## β-Si₃N₄(0001) (NH₂: 6.0/nm², NH: 6.0/nm²), reaction N-H* + ZrCp(NMe2)3 → N-Zr(NMe2)3* + CpH (first ligand exchange), 1.50 nm² surface cell
transition-state theory on HSE06-D3(BJ)//r2SCAN+rVV10 with a ωB97M-V cluster correction results
remark: r2SCAN+rVV10 missed its lab check on barriers; a higher saddle may lie on the way
log10(kf/s⁻¹) at 100 °C starting from the adsorbed pre-reaction complex: -15.8
log10(kf/s⁻¹) at 200 °C starting from the adsorbed pre-reaction complex: -9.7
log10(kf/s⁻¹) at 300 °C starting from the adsorbed pre-reaction complex: -5.8
log10(kf/s⁻¹) at 400 °C starting from the adsorbed pre-reaction complex: -3.0

## α-cristobalite SiO₂(101) surface with a single-silanol density of 4.9 nm⁻², reaction O-V(NEtMe)3* → O-VH(NEtMe)2* + MeN=CHMe (β-hydride elimination; following O-H* + V(NEtMe)4 → O-V(NEtMe)3* + HNEtMe; the grafted V is bonded to one O of the surface), surface cell area 1.63 nm²
transition-state theory on r2SCAN+rVV10 results
remark: not checked against measurements; the products lie above the transition state
common logarithm of the reaction rate constant over the barrier (s⁻¹) at T = 100 °C: -10.5
common logarithm of the reaction rate constant over the barrier (s⁻¹) at T = 200 °C: -5.7
common logarithm of the reaction rate constant over the barrier (s⁻¹) at T = 300 °C: -2.5
common logarithm of the reaction rate constant over the barrier (s⁻¹) at T = 400 °C: -0.3

## otherwise H-terminated Ge(110), reaction F* + H* → HF(g) (recombinative desorption) at two bonded surface atoms (Ge-F and Sn-H), surface cell area 1.36 nm²
transition-state theory on HSE06-D3(BJ)//r2SCAN+rVV10 with a CCSD(T) cluster correction results
remark: r2SCAN+rVV10 missed its lab check on barriers
common logarithm of the reaction rate constant over the barrier (s⁻¹) at T = 300 °C: -5.6
common logarithm of the reaction rate constant over the barrier (s⁻¹) at T = 400 °C: -2.8
common logarithm of the reaction rate constant over the barrier (s⁻¹) at T = 500 °C: -0.7

## dimerized Si(100)-(2×1), θ(H) = 1 ML, one H on every dimer atom, reaction Si-H* + Fe(iPr-amd)2 → Si-Fe(iPr-amd)* + HiPr-amd (ligand exchange on a hydrogen-ended surface; iPr-amd = N,N'-diisopropylacetamidinato), surface cell area 1.18 nm²
transition-state theory on r2SCAN+rVV10 results
remark: not checked against measurements; crowded by its periodic images; the products lie above the transition state
lg(k/s⁻¹), adsorbed state → TS, at 100 °C: 5.2
lg(k/s⁻¹), adsorbed state → TS, at 200 °C: 6.8
lg(k/s⁻¹), adsorbed state → TS, at 300 °C: 7.8
lg(k/s⁻¹), adsorbed state → TS, at 400 °C: 8.5

## AlN(10-10) with every surface Al capped by one OH and every surface N by one H, reaction O-H* + TiCl4 → O-TiCl3* + HCl (first ligand exchange), 0.93 nm² surface cell
transition-state theory on r2SCAN+rVV10 results
remark: this method missed its lab check on barriers; a higher saddle may lie on the way; other bonds change too
log10(kf/s⁻¹) at 100 °C starting from the adsorbed pre-reaction complex: 0.1
log10(kf/s⁻¹) at 200 °C starting from the adsorbed pre-reaction complex: 2.7
log10(kf/s⁻¹) at 300 °C starting from the adsorbed pre-reaction complex: 4.4
log10(kf/s⁻¹) at 400 °C starting from the adsorbed pre-reaction complex: 5.6

## Ru(10-10) with 1.1 F per nm² on its terrace, etch step *RuO + *F → RuOF(g) (the Ru is an adatom, and takes F from the terrace), 0.92 nm² cell
transition-state theory on RPBE//r2SCAN+rVV10 results
remark: not checked against measurements; its electronic state is in doubt; r2SCAN+rVV10's magnetism here may be an artefact; the products lie above the transition state
log10(k [s⁻¹]) of the activated step at 25 °C: 6.0
log10(k [s⁻¹]) of the activated step at 250 °C: 8.9
log10(k [s⁻¹]) of the activated step at 600 °C: 10.4

## Ge(110):H (1 H per top Ge), etch step (*Ge)Ge(OH)3 + H2O(g) + NH3(g) → *GeH + Ge(OH)4(g) + NH3(g) (H2O breaking the last Ge-Ge back bond, with NH3 as the proton's relay; once the site has reacted with 2 H2O), 1.36 nm² supercell
transition-state theory on r2SCAN+rVV10 results
remark: this method missed its lab check on barriers
log₁₀[k(25 °C)/s⁻¹] for reaction from the adsorbed complex: -1.8
log₁₀[k(250 °C)/s⁻¹] for reaction from the adsorbed complex: 4.2
log₁₀[k(600 °C)/s⁻¹] for reaction from the adsorbed complex: 7.4

## zinc blende ZnS(110), unpassivated, etch step *SH + *SH → *S + H2S(g) (H2S forming from SH and a neighbouring SH; once the site has reacted with 2 HBr), surface unit cell of 1.22 nm²
transition-state theory on rev-vdW-DF2//r2SCAN+rVV10 results
remark: not checked against measurements; the initial surface may have a lower form
log10(k [s⁻¹]) of the activated step at 25 °C: -4.4
log10(k [s⁻¹]) of the activated step at 250 °C: 3.2
log10(k [s⁻¹]) of the activated step at 600 °C: 7.2

## hydroxylated monoclinic HfO2(-111), with 2.3 terminal OH and 2.3 bridging OH per nm², reaction O-H* + GeF4 → O-GeF3* + HF (first ligand exchange), 1.31 nm² cell
transition-state theory on RPBE//r2SCAN+rVV10 results
remark: r2SCAN+rVV10 missed its lab check on barriers; other bonds change too
log10(kf/s⁻¹) at 100 °C starting from the adsorbed pre-reaction complex: 2.6
log10(kf/s⁻¹) at 200 °C starting from the adsorbed pre-reaction complex: 4.6
log10(kf/s⁻¹) at 300 °C starting from the adsorbed pre-reaction complex: 5.9
log10(kf/s⁻¹) at 400 °C starting from the adsorbed pre-reaction complex: 6.8

## hydroxylated rutile SnO2(110), with 4.7 terminal OH and 4.7 bridging OH per nm², reaction O-H* + InCp → O-In* + CpH (first ligand exchange), 1.29 nm² cell
transition-state theory on rev-vdW-DF2//r2SCAN+rVV10 results
remark: r2SCAN+rVV10 missed its lab check on barriers; a higher saddle may lie on the way; sensitive to the slab's thickness; the path was followed in a higher electronic state
lg(k/s⁻¹), adsorbed state → TS, at 100 °C: -0.3
lg(k/s⁻¹), adsorbed state → TS, at 200 °C: 2.8
lg(k/s⁻¹), adsorbed state → TS, at 300 °C: 4.8
lg(k/s⁻¹), adsorbed state → TS, at 400 °C: 6.2

## clean wurtzite ZnO(10-10) surface, reaction AlMe3 → AlMe2* + Me* (dissociative adsorption), surface cell area 1.34 nm²
transition-state theory on HSE06-D3(BJ)//r2SCAN+rVV10 results
remark: r2SCAN+rVV10 missed its lab check on barriers
lg(k/s⁻¹), adsorbed state → TS, at 100 °C: -8.0
lg(k/s⁻¹), adsorbed state → TS, at 200 °C: -3.5
lg(k/s⁻¹), adsorbed state → TS, at 300 °C: -0.6
lg(k/s⁻¹), adsorbed state → TS, at 400 °C: 1.5

## amorphous form of HfF₄, ligand transfer F* + Zn(C2H5)2 → C2H5* + ZnF(C2H5), which hands C2H5 to a top Hf atom (originally bonded to 6 F), surface unit cell of 1.39 nm²
transition-state theory on r2SCAN+rVV10 results
remark: this method missed its lab check on barriers; one site of one small amorphous model; the products lie above the transition state
log10 of the rate coefficient in s⁻¹ for crossing the activation barrier from the adsorbed state, 150 °C: 10.1
log10 of the rate coefficient in s⁻¹ for crossing the activation barrier from the adsorbed state, 250 °C: 10.6
log10 of the rate coefficient in s⁻¹ for crossing the activation barrier from the adsorbed state, 350 °C: 10.9

## (101) facet of anatase TiO₂, fluorinated with 10.3 F per nm², ligand transfer F* + AlCl(CH3)2 → CH3* + AlFCl(CH3), which hands CH3 to a top Ti atom (originally bonded to 4 O and 2 F), surface unit cell of 1.16 nm²
transition-state theory on r2SCAN+rVV10 results
remark: this method missed its lab check on barriers; a higher saddle may lie on the way; its electronic state is in doubt; the path was followed in a higher electronic state; the products lie above the transition state
log10 of the rate coefficient in s⁻¹ for crossing the activation barrier from the adsorbed state, 150 °C: 3.1
log10 of the rate coefficient in s⁻¹ for crossing the activation barrier from the adsorbed state, 250 °C: 4.6
log10 of the rate coefficient in s⁻¹ for crossing the activation barrier from the adsorbed state, 350 °C: 5.5

## H-terminated Si(001)-(2×1) with rebonded SB steps, reaction H* + H* → H2(g) (recombinative desorption) at the two atoms of the upper terrace's last dimer (Si-H and Ge-H), surface cell area 4.73 nm²
transition-state theory on HSE06-D3(BJ)//r2SCAN+rVV10 with a ωB97M-V cluster correction results
remark: r2SCAN+rVV10 missed its lab check on barriers
common logarithm of the reaction rate constant over the barrier (s⁻¹) at T = 400 °C: -4.3
common logarithm of the reaction rate constant over the barrier (s⁻¹) at T = 600 °C: -0.2
common logarithm of the reaction rate constant over the barrier (s⁻¹) at T = 800 °C: 2.4
common logarithm of the reaction rate constant over the barrier (s⁻¹) at T = 1000 °C: 4.2

## hydroxylated bixbyite In2O3(111), with 3.4 bridging OH per nm², reaction O-H* + O-In(acac)2* → (O)2In(acac)* + Hacac (later ligand exchange; following O-H* + In(acac)3 → O-In(acac)2* + Hacac; the grafted In is bonded to one O and one OH of the surface), 1.78 nm² cell
transition-state theory on ωB97M-V//r2SCAN+rVV10 results
remark: r2SCAN+rVV10 missed its lab check on barriers; a higher saddle may lie on the way; may be largely strain; the products lie above the transition state
common logarithm of the reaction rate constant over the barrier (s⁻¹) at T = 100 °C: -16.0
common logarithm of the reaction rate constant over the barrier (s⁻¹) at T = 200 °C: -9.9
common logarithm of the reaction rate constant over the barrier (s⁻¹) at T = 300 °C: -5.9
common logarithm of the reaction rate constant over the barrier (s⁻¹) at T = 400 °C: -3.1

## clean AlAs(110), reaction PH2C(CH3)3(g) → PHC(CH3)3* + H* (dissociative adsorption; PHC(CH3)3 goes to the Al atom and H to the As atom) at two bonded surface atoms (bare Al and bare As), 1.36 nm² cell
transition-state theory on HSE06-D3(BJ)//r2SCAN+rVV10 results
remark: r2SCAN+rVV10 missed its lab check on barriers
log10(kf/s⁻¹) at 400 °C starting from the adsorbed pre-reaction complex: 2.2
log10(kf/s⁻¹) at 550 °C starting from the adsorbed pre-reaction complex: 4.2
log10(kf/s⁻¹) at 700 °C starting from the adsorbed pre-reaction complex: 5.6